DFT results

At the r2SCAN+rVV10 level, NO adsorbed on TiN(111), with a full layer of O in the places of the next N, and H on one O in three (coverage 1.08 per nm², intact) (remark: an idealized termination; a bond of the surface opens) shows a closest bonding distance of adsorbate N to surface Ti of 2.00 angstrom, a closest bonding distance of adsorbate O to surface Ti of 1.86 angstrom and a largest N-O bond length change upon adsorption of 0.273 angstrom.

At the r2SCAN+rVV10 level, the NF<sub>3</sub>/anatase TiO<sub>2</sub>(101) adsorption system with a bare substrate (coverage 0.86 per nm², intact) (remark: at best metastable, as a reacted form is lower in r2SCAN+rVV10) shows a closest bonding distance of adsorbate N to surface Ti of 2.52 angstrom and a largest F-N bond length change upon adsorption of -0.018 angstrom.

At the RPBE level, N2 adsorbed on bare Ti(0001) (coverage 0.84 per nm², intact) (remark: the slab's magnetism is unchecked) shows a closest bonding distance of adsorbate N to surface Ti of 1.96 angstrom.

At the RPBE level, MeNH2 adsorbed on bare C54-TiSi2(001) (coverage 0.64 per nm², intact) (remark: the thin slab distorts; the surface is metastable, as it has a lower form) shows a closest bonding distance of adsorbate N to surface Ti of 2.31 angstrom.

According to rev-vdW-DF2, NH<sub>3</sub> adsorbed on the clean TiC(100) surface (coverage 0.82 per nm², intact) has a closest bonding distance of adsorbate N to surface Ti of 2.30 angstrom.